First-principles data

Sb4SeS3I4 [Pm, monoclinic] | PBE+D3(BJ) (remark: doubtful) | hole eff. mass (directional harmonic avg.) 1.120 mₑ
Sc2AlN3 [C2/m, monoclinic] | PBE | hole eff. mass (directional harmonic avg.) 0.418 mₑ | Hill-averaged shear modulus G_H 146.2 GPa | isotropic Young's modulus in the Voigt–Reuss–Hill (VRH) scheme 355.2 GPa | ν_VRH 0.214 | speed of sound (longitudinal, polycrystalline) 9.845 km/s
ordered Hf0.6Zr0.4S1.8Se0.2 [Cm, monoclinic] | LDA | hole eff. mass (directional harmonic avg.) 0.694 mₑ
BeCd4Se2Te3 [Cm, monoclinic] | r2SCAN | hole eff. mass (directional harmonic avg.) 0.282 mₑ
PtSnMoSe6 [R3, rhombohedral], ultrathin sheet, 2-layer stack | LDA (remark: doubtful: the cells may differ in a second way, such as a distortion that only some of them made, so their differences needn't come from the stated change) | hole eff. mass (directional harmonic avg.) 0.954 mₑ
Ge2Bi2S5 [Cm, monoclinic] | r2SCAN | hole eff. mass (directional harmonic avg.) 0.614 mₑ
ZrS3, ultrathin sheet | r2SCAN (remark: doubtful) | hole eff. mass (directional harmonic avg.) 0.634 mₑ
AgBiPCl [R3m] | r2SCAN+D4 | hole eff. mass (directional harmonic avg.) 0.518 mₑ
1T-HfS2 [P-3m1, trigonal] | r2SCAN | hole eff. mass (directional harmonic avg.) 0.651 mₑ
ordered Mg0.5Zn0.125Hg0.375Se0.25Te0.75 [Cm, monoclinic] | PBE | hole eff. mass (directional harmonic avg.) 0.196 mₑ | energy relative to the composition-weighted average of Mg2Hg2SeTe3 and Mg2Zn2SeTe3 in their Pmm2 forms 0.997 meV per atom
ordered Mg0.25Cd0.75S0.5Se0.5 [Cm, monoclinic] | PBEsol | hole eff. mass (directional harmonic avg.) 0.269 mₑ | Hill-averaged shear modulus G_H 16.17 GPa | isotropic Young's modulus in the Voigt–Reuss–Hill (VRH) scheme 44.16 GPa
3R-MoS2 [R3m], sheet, 2 layers | PBE+D3(BJ) | hole eff. mass (directional harmonic avg.) 0.980 mₑ
MgSc2S4 thiospinel | PBEsol | hole eff. mass (directional harmonic avg.) 0.537 mₑ
Sb2S3 [R-3m, rhombohedral], ultrathin sheet, 1 ML | optB88-vdW | hole eff. mass (directional harmonic avg.) 0.869 mₑ
ordered InSe0.5S0.5 [Pmn21, orthorhombic] | BLYP+D3 | hole eff. mass (directional harmonic avg.) 0.678 mₑ
MoTeSe [C2/m, monoclinic], ultrathin sheet, 2-layer stack | rev-vdW-DF2 | hole eff. mass (directional harmonic avg.) 2.718 mₑ
Ca2HfGeO6 [Fm-3m, cubic] | PBE (remark: doubtful) | hole eff. mass (directional harmonic avg.) 1.201 mₑ
Li2CO3 [C2/m, monoclinic] | r2SCAN+D3(BJ) (remark: doubtful) | hole eff. mass (directional harmonic avg.) 2.572 mₑ
Sb2SSeTe [R3m, rhombohedral] | PBE+D3(BJ) | hole eff. mass (directional harmonic avg.) 0.194 mₑ | Hill-averaged shear modulus G_H 26.05 GPa | isotropic Young's modulus in the Voigt–Reuss–Hill (VRH) scheme 64.62 GPa | single-crystal elastic constant C11 92.24 GPa | single-crystal elastic constant C12 25.84 GPa
KAuO2 [P21/c, monoclinic] | PBEsol | hole eff. mass (directional harmonic avg.) 1.367 mₑ | Hill-averaged shear modulus G_H 23.98 GPa | isotropic Young's modulus in the Voigt–Reuss–Hill (VRH) scheme 63.75 GPa | maximum zone-centre vibrational frequency of the computational cell 589.1 cm⁻¹ | ν_VRH 0.329 | speed of sound (longitudinal, polycrystalline) 3.674 km/s
Cs3SbAsI9 [P3m1, trigonal] | PBE (remark: doubtful) | hole eff. mass (directional harmonic avg.) 1.423 mₑ
Sc2AlB5N8 [Cm, monoclinic] | PBEsol | hole eff. mass (directional harmonic avg.) 1.393 mₑ
SiAs, ultrathin sheet | r2SCAN | hole eff. mass (directional harmonic avg.) 0.437 mₑ
ordered MgI1.25Br0.75 [Cm, monoclinic] | LDA (remark: doubtful) | hole eff. mass (directional harmonic avg.) 0.717 mₑ